TiVW2 in F-43m, #216 | WC | theoretical band gap: 0.0 eV
ScAl4Sb2P3 in P1, #1 | r2SCAN | theoretical band gap: 1.6 eV